DFT results

- orthorhombic Y3Si5ON9 (Pbcm): r²SCAN ⟨ħω_LO⟩ 69 meV